First-principles data

| crystal | space group | functional | result |
|---|---|---|---|
| La4RhSb | C2/c | DFT-r2SCAN | mean Bader atomic volume of lanthanum 29.5 Å^3; mean Bader atomic volume of rhodium 26.9 Å^3; mean Bader atomic volume of antimony 41.0 Å^3 |
| Ca6SiN2 | #12 | r2SCAN+rVV10 | mean Bader atomic volume of calcium 17.6 Å^3; mean Bader atomic volume of silicon 62.0 Å^3; mean Bader atomic volume of nitrogen 24.7 Å^3 |
| Yb6IrO12 | R-3 | DFT-r2SCAN | mean Bader atomic volume of ytterbium 12.1 Å^3; mean Bader atomic volume of iridium 11.0 Å^3; mean Bader atomic volume of oxygen 13.3 Å^3 |
| Ca5PdO6 | #12 | DFT-r2SCAN | mean Bader atomic volume of calcium 11.3 Å^3; mean Bader atomic volume of palladium 16.4 Å^3; mean Bader atomic volume of oxygen 14.5 Å^3 |